Q: What does HSE06 give for Sc5GeS4(100) surface in I4/m (8.2 Å thick film) (remark: doubtful)?
A: The workfunction is 2.94 eV.

Task: estimate the AM05 result for a (001)-oriented slab of Ni2PtF8 (approximately 8 Å thick, indexed in the unit cell of the ordered structure) (remark: not the ground state).
Answer: calculated electronic band gap 0.21 eV

Task: estimate the HSEsol result for the (11-20) surface of YNi2CuGa4 in R-3m (8.1 Å film) (remark: doubtful: it includes the strain energy of another functional's geometry).
Answer: surface energy σ 1.43 J/m2

Task: estimate the PBEsol result for Sc on the Y site (Sc_Y) (site 2 of 2) in Y6As5S in C2/m (sublattice concentration 1/18).
Answer: D(E) averaged from about 0.4 eV below to about 0.4 eV above EF 0.183 states/eV per atom

Q: What does HSEsol give for Sc3C in Immm?
A: The atomic volume is 19.1 Å^3/atom.

Q: What does r2SCAN give for Cs2NiCl5 in I4mm?
A: The max. atomic spin moment ms is 0.851 μ_B.

Task: estimate the PBEsol result for the (10-10) surface of NbIrCo in P63/mmc (10.9 Å film).
Answer: calculated electronic band gap 0.00 eV

Task: estimate the LDA result for a neutral Rh-site vacancy (V_Rh) in SrMgRh4 in F-43m (relative to the pure elements, supercell of 24 atoms) (remark: doubtful: it includes the strain energy of another functional's geometry).
Answer: formation energy 1.12 eV

Q: What does PBEsol give for WRuCo2 in P4/mmm?
A: The D(E) averaged from about 0.4 eV below to about 0.4 eV above EF is 0.879 states/eV per atom.

Task: estimate the HSE06+D3(BJ) result for PtPd3Te4Se4 in Cm (remark: doubtful: it includes the strain energy of another functional's geometry).
Answer: E_form -0.40 eV/atom

Q: What does PBEsol give for HgZn2S3 in P21 (remark: doubtful: it relaxed to a cell whose proportions differ from the given one's by over 8%)?
A: The atomic volume is 21.1 Å^3/atom.

Task: estimate the HSE06 result for Sb on the Cu site (Sb_Cu) in Cu2ZnSiS4 in Pmn21 (sublattice concentration 1/8).
Answer: lattice parameter a 7.358 Å, unit-cell edge length b 6.683 Å, lattice parameter c 6.240 Å, doped-site bond distance d_avg, averaged over the 4 nearest neighbours 2.628 Å and relative change in mean atomic volume 4.651 %

Q: What does HSEsol give for V5Cr4(110) surface in I4/mmm (12.3 Å thick film) (remark: doubtful: it includes the strain energy of another functional's geometry)?
A: The surface energy σ is 3.32 J/m2.

Q: What does HSE06 give for HfZrN2O in I4mm?
A: The lattice parameter a is 3.994 Å, the lattice parameter c is 10.95 Å, the density is 5.968 g cm⁻³, the mean NN distance is 2.025 Å and the minimum nearest-neighbour distance is 1.945 Å.

Q: What does HSEsol give for MoPt(110) surface in Pmma (7.0 Å thick film)?
A: The D(E) averaged from about 0.2 eV below to about 0.2 eV above EF is 0.714 states/eV per atom.

Task: estimate the mBEEF result for CaZn2GaSi(100) surface in I-4m2 (6.0 Å thick film).
Answer: workfunction 4.01 eV

Q: What does PBEsol+DMFT give for La3Mn2N5(010) surface in Immm (5.6 Å thick film) (remark: not the ground state)?
A: The long-time d-shell moment in the paramagnet (maximum over sites) is 3.274 μ_B and the largest equal-time local magnetic moment of any d shell is 3.497 μ_B.

Q: What does HSE06 give for a (101)-oriented slab of Mg2Y3Sc (~14 Å thick ({301} of the parent tetragonal lattice), outermost Mg replaced by Li)?
A: The workfunction is 3.14 eV.

Task: estimate the HSE06 result for YbGa2Al2(100) surface in I4/mmm (8.3 Å thick film) (remark: doubtful: it includes the strain energy of another functional's geometry).
Answer: surface energy σ 0.90 J/m2

Q: What does PBEsol give for LuScTa2O8 in P2 (remark: doubtful)?
A: The hole effective mass (harmonic mean over directions) is 2.065 m0.

Task: estimate the HSE06 result for ThCu2P2(11-20) surface in P-3m1 (5.9 Å thick film).
Answer: calculated minimum direct band gap 0.805 eV

Task: estimate the r2SCAN result for RuRh3Al8 in Immm.
Answer: E_form -0.81 eV/atom

Task: estimate the r2SCAN result for the (10-10) surface of GaAl2C in P63/mmc (10.6 Å film).
Answer: workfunction 4.13 eV

Q: What does r2SCAN give for LaIrPtSi2(100) surface in P4/nmm (6.3 Å thick film)?
A: The surface energy σ is 1.64 J/m2.

Task: estimate the r2SCAN result for Sc4GeTe4(110) surface in C2/m (3.8 Å thick film).
Answer: surface energy σ 0.69 J/m2

Q: What does BEEF-vdW give for Au2AgZn(110) surface in P4/mmm (8.3 Å thick film) (remark: doubtful)?
A: The D(E) averaged from about 0.2 eV below to about 0.2 eV above EF is 0.315 states/eV per atom.

Q: What does HISS give for TiCo2Al in Imm2?
A: The D(E) averaged from about 0.2 eV below to about 0.2 eV above EF is 0.390 states/eV per atom and the avg. Fermi velocity vF is 4.191 10⁵ m/s.

Q: What does PBEsol give for PbS in P21/m?
A: The lattice parameter a is 5.861 Å, the unit-cell edge length b is 4.001 Å, the lattice parameter c is 9.790 Å, the density is 6.944 g cm⁻³, the mean NN distance is 2.728 Å and the conventional unit cell angle β is 94.47 degrees.
When PbS (cubic, Fm-3m) is measured, the density is 7.5973 g/cm³.

Q: What does SevenNet-0 (machine-learned potential) give for Ba6RuOsN6O in R3?
A: The atomic volume is 22.5 Å^3/atom.

Task: estimate the HSE06 result for Ti on the Y site (Ti_Y) (14-fold site) in MgY4Rh5 in P4/mmm (sublattice concentration 1/16).
Answer: substitutional energy 0.49 eV

Q: What does HSE06 give for the (110) surface of TiVO4 in C2221 (9.2 Å film) (remark: doubtful: the cells may differ in a second way, such as a distortion that only some of them made, so their differences needn't come from the stated change)?
A: The electron affinity (EA) is 4.23 eV.

Q: What does r2SCAN give for Ga on the Co site (Ga_Co) (6-fold site) in Ti4Co7Ge6 in Im-3m (sublattice concentration 1/14)?
A: The D(E) averaged from about 0.4 eV below to about 0.4 eV above EF is 0.856 states/eV per atom.